Task: estimate the scalar-relativistic Hartree-Fock result for a pair of neutral Ba and Ir atoms in vacuum (lowest electronic state found, unrestricted calculation) (remark: unlike r2SCAN's).
Answer: excess of α over β electrons at an interatomic distance of 0.9 Å 3

Task: estimate the scalar-relativistic Hartree-Fock result for a pair of neutral Mn and La atoms in vacuum (lowest electronic state found, unrestricted calculation) (remark: unlike r2SCAN's).
Answer: excess of α over β electrons at an interatomic distance of 0.4 Å 2, excess of α over β electrons at an interatomic distance of 0.45 Å 2, excess of α over β electrons at an interatomic distance of 1.3 Å 2, excess of α over β electrons at an interatomic distance of 1.4 Å 2 and excess of α over β electrons at an interatomic distance of 1.5 Å 2

Task: estimate the scalar-relativistic r2SCAN result for an isolated pair of neutral F and Fe atoms (lowest electronic state found, spin-unrestricted).
Answer: excess of α over β electrons at an interatomic distance of 0.125 Å 1, excess of α over β electrons at an interatomic distance of 0.15 Å 3, excess of α over β electrons at an interatomic distance of 0.2 Å 3, excess of α over β electrons at an interatomic distance of 0.25 Å 1, excess of α over β electrons at an interatomic distance of 0.3 Å 1 and excess of α over β electrons at an interatomic distance of 0.35 Å 1

Task: estimate the scalar-relativistic r2SCAN result for a pair of neutral Ga and Hg atoms in vacuum (lowest electronic state found, unrestricted calculation).
Answer: excess of α over β electrons at an interatomic distance of 0.8 Å 1, excess of α over β electrons at an interatomic distance of 0.9 Å 1, excess of α over β electrons at an interatomic distance of 1 Å 3, excess of α over β electrons at an interatomic distance of 1.1 Å 3, excess of α over β electrons at an interatomic distance of 1.2 Å 3 and excess of α over β electrons at an interatomic distance of 1.3 Å 1

Q: What does scalar-relativistic r2SCAN give for a pair of neutral Si and Kr atoms in vacuum (lowest electronic state found, unrestricted calculation)?
A: The excess of α over β electrons at an interatomic distance of 0.5 Å is 4, the excess of α over β electrons at an interatomic distance of 0.6 Å is 4, the excess of α over β electrons at an interatomic distance of 0.8 Å is 2, the excess of α over β electrons at an interatomic distance of 0.9 Å is 2, the excess of α over β electrons at an interatomic distance of 1 Å is 2 and the excess of α over β electrons at an interatomic distance of 1.1 Å is 2.

Task: estimate the scalar-relativistic r2SCAN result for an isolated pair of neutral V and Mn atoms (lowest electronic state found, spin-unrestricted) (remark: spin-contaminated, so the true ground state's may differ).
Answer: excess of α over β electrons at an interatomic distance of 1.5 Å 0.00 and excess of α over β electrons at an interatomic distance of 1.6 Å 0.00

Q: What does scalar-relativistic r2SCAN give for a pair of neutral Ni and Ru atoms in vacuum (lowest electronic state found, unrestricted calculation)?
A: The excess of α over β electrons at an interatomic distance of 0.3 Å is 2, the excess of α over β electrons at an interatomic distance of 0.35 Å is 2, the excess of α over β electrons at an interatomic distance of 0.4 Å is 2, the excess of α over β electrons at an interatomic distance of 0.45 Å is 2, the excess of α over β electrons at an interatomic distance of 0.5 Å is 2 and the excess of α over β electrons at an interatomic distance of 0.6 Å is 2.

Q: What does scalar-relativistic r2SCAN give for a pair of neutral Si and I atoms in vacuum (lowest electronic state found, unrestricted calculation)?
A: The excess of α over β electrons at an interatomic distance of 0.25 Å is 1, the excess of α over β electrons at an interatomic distance of 0.3 Å is 1, the excess of α over β electrons at an interatomic distance of 0.35 Å is 1, the excess of α over β electrons at an interatomic distance of 0.4 Å is 1, the excess of α over β electrons at an interatomic distance of 0.45 Å is 3 and the excess of α over β electrons at an interatomic distance of 0.5 Å is 3.

Task: estimate the scalar-relativistic r2SCAN result for a pair of neutral La and Ir atoms in vacuum (lowest electronic state found, unrestricted calculation).
Answer: excess of α over β electrons at an interatomic distance of 0.9 Å 0.00, excess of α over β electrons at an interatomic distance of 1 Å 0.00, excess of α over β electrons at an interatomic distance of 1.1 Å 0.00, excess of α over β electrons at an interatomic distance of 1.2 Å 0.00, excess of α over β electrons at an interatomic distance of 1.3 Å 0.00 and excess of α over β electrons at an interatomic distance of 1.4 Å 0.00

Task: estimate the scalar-relativistic r2SCAN result for a pair of neutral Si and As atoms in vacuum (lowest electronic state found, unrestricted calculation).
Answer: excess of α over β electrons at an interatomic distance of 1.1 Å 1, excess of α over β electrons at an interatomic distance of 1.2 Å 1, excess of α over β electrons at an interatomic distance of 1.3 Å 1, excess of α over β electrons at an interatomic distance of 1.4 Å 1, excess of α over β electrons at an interatomic distance of 1.5 Å 1 and excess of α over β electrons at an interatomic distance of 1.6 Å 1

Q: What does scalar-relativistic Hartree-Fock give for a pair of neutral Ti and Hg atoms in vacuum (lowest electronic state found, unrestricted calculation) (remark: unlike r2SCAN's)?
A: The excess of α over β electrons at an interatomic distance of 2.6 Å is 2.

Task: estimate the scalar-relativistic Hartree-Fock result for an isolated pair of neutral Ti and Te atoms (lowest electronic state found, spin-unrestricted) (remark: unlike r2SCAN's).
Answer: excess of α over β electrons at an interatomic distance of 1.5 Å 4

Task: estimate the scalar-relativistic MP2 result for a pair of neutral Ru and I atoms in vacuum (lowest electronic state found, unrestricted calculation) (remark: unlike r2SCAN's).
Answer: excess of α over β electrons at an interatomic distance of 0.45 Å 1, excess of α over β electrons at an interatomic distance of 0.5 Å 3, excess of α over β electrons at an interatomic distance of 1.2 Å 3 and excess of α over β electrons at an interatomic distance of 1.6 Å 1

Task: estimate the scalar-relativistic r2SCAN result for a pair of neutral Ar and Fe atoms in vacuum (lowest electronic state found, unrestricted calculation).
Answer: excess of α over β electrons at an interatomic distance of 0.5 Å 0.00, excess of α over β electrons at an interatomic distance of 0.6 Å 0.00, excess of α over β electrons at an interatomic distance of 0.7 Å 0.00, excess of α over β electrons at an interatomic distance of 0.8 Å 0.00, excess of α over β electrons at an interatomic distance of 0.9 Å 0.00 and excess of α over β electrons at an interatomic distance of 1 Å 2

Q: What does scalar-relativistic LDA give for a pair of neutral Ar and I atoms in vacuum (lowest electronic state found, unrestricted calculation) (remark: unlike r2SCAN's)?
A: The excess of α over β electrons at an interatomic distance of 0.6 Å is 1.

Task: estimate the scalar-relativistic r2SCAN result for a pair of neutral Y and La atoms in vacuum (lowest electronic state found, unrestricted calculation).
Answer: excess of α over β electrons at an interatomic distance of 0.35 Å 0.00, excess of α over β electrons at an interatomic distance of 0.4 Å 0.00, excess of α over β electrons at an interatomic distance of 0.45 Å 0.00, excess of α over β electrons at an interatomic distance of 0.5 Å 4, excess of α over β electrons at an interatomic distance of 0.6 Å 2 and excess of α over β electrons at an interatomic distance of 0.7 Å 4

Task: estimate the scalar-relativistic MP2 result for a pair of neutral Mg and Hf atoms in vacuum (lowest electronic state found, unrestricted calculation) (remark: unlike r2SCAN's).
Answer: excess of α over β electrons at an interatomic distance of 0.3 Å 0.00, excess of α over β electrons at an interatomic distance of 0.6 Å 0.00, excess of α over β electrons at an interatomic distance of 1.4 Å 0.00, excess of α over β electrons at an interatomic distance of 1.8 Å 0.00 and excess of α over β electrons at an interatomic distance of 2.2 Å 2

Q: What does scalar-relativistic LDA give for an isolated pair of neutral S and Cr atoms (lowest electronic state found, spin-unrestricted) (remark: unlike r2SCAN's)?
A: The excess of α over β electrons at an interatomic distance of 1.6 Å is 2.

Q: What does scalar-relativistic r2SCAN give for a pair of neutral C and Te atoms in vacuum (lowest electronic state found, unrestricted calculation)?
A: The excess of α over β electrons at an interatomic distance of 1 Å is 2, the excess of α over β electrons at an interatomic distance of 1.1 Å is 0.00, the excess of α over β electrons at an interatomic distance of 1.2 Å is 0.00, the excess of α over β electrons at an interatomic distance of 1.3 Å is 0.00, the excess of α over β electrons at an interatomic distance of 1.4 Å is 0.00 and the excess of α over β electrons at an interatomic distance of 1.5 Å is 0.00.

Q: What does scalar-relativistic r2SCAN give for a pair of neutral N and Tl atoms in vacuum (lowest electronic state found, unrestricted calculation)?
A: The excess of α over β electrons at an interatomic distance of 0.2 Å is 0.00, the excess of α over β electrons at an interatomic distance of 0.25 Å is 0.00, the excess of α over β electrons at an interatomic distance of 0.3 Å is 0.00, the excess of α over β electrons at an interatomic distance of 0.35 Å is 0.00, the excess of α over β electrons at an interatomic distance of 0.4 Å is 0.00 and the excess of α over β electrons at an interatomic distance of 0.45 Å is 0.00.

Task: estimate the scalar-relativistic r2SCAN result for an isolated pair of neutral Fe and Se atoms (lowest electronic state found, spin-unrestricted).
Answer: excess of α over β electrons at an interatomic distance of 0.6 Å 2, excess of α over β electrons at an interatomic distance of 0.7 Å 2, excess of α over β electrons at an interatomic distance of 0.8 Å 0.00, excess of α over β electrons at an interatomic distance of 0.9 Å 2, excess of α over β electrons at an interatomic distance of 1 Å 2 and excess of α over β electrons at an interatomic distance of 1.1 Å 2

Q: What does scalar-relativistic CCSD(T) give for a pair of neutral Br and W atoms in vacuum (lowest electronic state found, unrestricted calculation) (remark: unlike r2SCAN's)?
A: The excess of α over β electrons at an interatomic distance of 1.8 Å is 3.

Q: What does scalar-relativistic LDA give for an isolated pair of neutral Ba and W atoms (lowest electronic state found, spin-unrestricted) (remark: unlike r2SCAN's)?
A: The excess of α over β electrons at an interatomic distance of 0.7 Å is 4, the excess of α over β electrons at an interatomic distance of 1.5 Å is 2, the excess of α over β electrons at an interatomic distance of 1.6 Å is 2, the excess of α over β electrons at an interatomic distance of 1.8 Å is 2 and the excess of α over β electrons at an interatomic distance of 2 Å is 2.

Q: What does scalar-relativistic ωB97M-V give for a pair of neutral Rh and In atoms in vacuum (lowest electronic state found, unrestricted calculation) (remark: unlike r2SCAN's)?
A: The excess of α over β electrons at an interatomic distance of 0.4 Å is 2.